Computed values

## V2ScO6 (Cm), start: HSE06
G₀W₀@HSE06 results
HSE06+G0W0 band gap: 2.28 eV
minimum spin-conserving direct band gap (HSE06+G0W0): 2.39 eV
spin splitting of the conduction band edge (HSE06+G0W0): 0.00 eV
VBM spin splitting (G0W0, HSE06 starting point): 2.41 eV